Formula	Space group	Theory	Remark	Formation energy [eV per atom]	expt.
CuGa2AsSeS	C2221	r2SCAN meta-GGA	-	-0.6	-
MgCdTe2	I-42d	r2SCAN meta-GGA	-	-0.8	-
Tl3Cd2Cl7	I4/mmm	optB88-vdW	-	-1.3	-
MgHgZn3Te5	R3m	MACE-MPA-0 (machine-learned potential)	-	-0.5	-
K2TeCl4I2	I4/m	DFT (PBEsol)	-	-1.2	-
CaPb2Br5Cl	Cm	r2SCAN+D3(BJ)	doubtful: it includes the strain energy of another functional's geometry	-1.7	-
In2Ga2PSb3	R3m	r2SCAN meta-GGA	-	-0.2	-
LaTlSSe	P-6m2	SevenNet-l3i5 (machine-learned potential)	-	-1.5	-
LaYO2Te	I4mm	DFT (PBEsol)	-	-3.0	-
Zr2B	R-3m	HSE06 hybrid DFT	-	-0.5	-
Zr2MoRh	Fm-3m	DFT (PBEsol)	-	-0.4	-
Ga5Al2As4Sb3	R3m	r2SCAN meta-GGA	-	-0.4	-
CsKPdICl3	Pm	HSE06 hybrid DFT	-	-1.5	-
Zr3C2Si	P63/mmc	r2SCAN meta-GGA	-	-1.0	-
PbSn4SeTe4	I4mm	DFT (PBEsol)	-	-0.3	-
Mg4NbPN6	Cm	rVV10	doubtful: it includes the strain energy of another functional's geometry	-1.0	-
TaAu4	I4/m	AM05	-	0.0	-
Ag2ZnGeTe4	I-4	SCAN+rVV10	-	-0.1	-
m-hafnium oxide	-	MACE-MPA-0 (machine-learned potential)	-	-3.7	formation enthalpy -1144.7 kJ/mol (monoclinic, 298 K)
Sb3AlSe2S2Te2	Cm	r2SCAN+D3(BJ)	-	-0.4	-
In2Al3As4Sb	Cm	DFT-LDA	-	-0.3	-
Ga6AlAsSb6	Imm2	optB86b-vdW	doubtful: it includes the strain energy of another functional's geometry	-0.1	-
TiMnSb	P4/nmm	HSE06 hybrid DFT	-	0.2	-
Zn4HgTe5	R3m	r2SCAN meta-GGA	-	-0.5	-